First-principles data

HLE16 run on C6N6O3 in P21, at 6 GPa finished: calculated minimum vertical band gap = 2.897 eV
HSE06 run on gold vanadium fluoride (AuVF6) in R-3, at the lattice parameters of AgVF6 finished: calculated minimum vertical band gap = 1.546 eV
HSEsol run on Au3BrI2 in Imm2 finished: calculated minimum vertical band gap = 1.151 eV, directionally averaged hole effective mass (harmonic mean) = 0.532 m_0
M11 run on C4H11NO2Te in Pmn21 finished: calculated minimum vertical band gap = 9.002 eV
HSE06 run on Sc2SeTe2 in R-3m, (0001) biaxial strain, ε = +2.4% finished: calculated minimum vertical band gap = 1.763 eV
mTASK run on InB3N4 in Amm2, -0.75% biaxial strain in the (010) plane finished: calculated minimum vertical band gap = 1.456 eV
DD-RSH-CAM run on cadmium zinc telluride (CdZn3Te4) in I-42m finished: calculated minimum vertical band gap = 2.240 eV
PBEsol run on cesium yttrium sulfide (CsY5S8) in C2/m, (001) biaxial strain, ε = -2.4% finished: calculated minimum vertical band gap = 1.988 eV
DD-PBE0 run on cesium rubidium tin oxide (CsRbSn2O3) in R-3m finished: calculated minimum vertical band gap = 2.217 eV, median of the optical transition energies = 6.324 eV
HSE06 run on tin titanium platinum selenide (SnTiPt2Se8) in P2/m finished: calculated minimum vertical band gap = 0.884 eV, directionally averaged hole effective mass (harmonic mean) = 0.500 m_0
PBEsol run on Al4CO4 in Cmc21 finished: calculated minimum vertical band gap = 3.877 eV
B3LYP run on alpha-magnesium sesquicarbide finished: calculated minimum vertical band gap = 4.008 eV, median of the optical transition energies = 6.294 eV
HSEsol run on CaIn2Te4 in I422, -4.5% biaxial strain in the (001) plane finished: calculated minimum vertical band gap = 1.393 eV
rVV10 run on C14H14Cl2ZnN2O in P-1, at the lattice parameters of C14H14Cl2HgN2O finished: calculated minimum vertical band gap = 1.934 eV
HSE06 run on SrZnSSe in R3m finished: calculated minimum vertical band gap = 2.693 eV, directionally averaged hole effective mass (harmonic mean) = 0.467 m_0
HSE06 run on AgZnSeH in R-3m, at the lattice parameters of NaZnSeH finished: calculated minimum vertical band gap = 2.369 eV
HSE06 run on Au2HgSiSe3Te in Cm finished: calculated minimum vertical band gap = 0.395 eV
HSE06 run on scandium yttrium gallium nitride (Sc3Y2Ga2N7) in R3m, at a pressure of 3 GPa finished: calculated minimum vertical band gap = 2.075 eV
B3LYP run on magnesium mercury telluride (Mg2Hg3Te5) in I-4m2 finished: calculated minimum vertical band gap = 1.315 eV
HSE06+D3 run on C7H6FN3O4S2 in P1, (001) biaxial strain, ε = +1.2% finished: calculated minimum vertical band gap = 4.749 eV
HSE06 run on MgCl2, sheet, +0.5% biaxial strain in its plane finished: calculated minimum vertical band gap = 7.467 eV, directionally averaged hole effective mass (harmonic mean) = 0.987 m_0, strain energy = 0.275 meV atom⁻¹, average in-plane stress σ2D (+ tensile, − compressive) = 0.236 N/m
LDA+U run on yttrium scandium copper oxide (YScCu2O4) in P-3m1, (0001) biaxial strain, ε = -3.6% finished: calculated minimum vertical band gap = 2.867 eV
LDA run on Al2SbAs in R-3m (remark: doubtful: the gap is so narrow that the bands may be crossed or inverted) finished: calculated minimum vertical band gap = 0.387 eV
HSE06 run on Ag4CdHgSn2S4Se4 in P1, at a pressure of 3 GPa finished: calculated minimum vertical band gap = 0.954 eV